Simulation summary

formula; system; method; remark; energy of the adsorbed products relative to the separated reactants [eV]
Ru (0001), bare; "reaction Hf(NMe2)4 → C8H23HfN4* + H* (by C-H scission; Hf(NMe2)4 = tetrakis(dimethylamido)hafnium) at a full inhibitor layer of butanal (bound by butanal → C4H7O* + ½ H2; 3.8 per nm²), cell footprint 1.57 nm²"; optB88-vdW//r²SCAN+rVV10; "not checked against measurements; a product has no bond to the surface, and might desorb"; -0.10
Mo (110), bare; reaction Zr(NMe2)4 → Zr(NMe2)3* + NMe2* (Zr(NMe2)4 = tetrakis(dimethylamido)zirconium), cell footprint 1.12 nm²; rev-vdW-DF2//r²SCAN+rVV10; not checked against measurements; -3.54